Computed values

PBEsol + non-self-consistent spin-orbit coupling on rescaled r2SCAN geometries predicts that an isolated 0.21 nm thick (11-20) slab of Al3Ir [P63/mmc, hexagonal] (1 atomic layer) (remark: partly reconstructed from the ideal cut) has a N(EF) of 0.727 states/(eV atom).